MACE-MPA-0 (machine-learned potential) run on trigonal CFeV [P3m1], under uniaxial strain of +1.6% in the [0001] direction finished: cell volume per atom = 10.0 Å³/atom